First-principles data

- monoclinic Ag2 S3 Sb2 Te3 [Cm], at the lattice parameters of Ag₂P₂S₃Te₃: PBE+D3(BJ) density of states at the Fermi level 0.433 states/eV per atom
- ζ′-Ag₂Ga, external pressure of 6 GPa: PBE+D3(BJ) (remark: doubtful) density of states at the Fermi level 0.320 states/eV per atom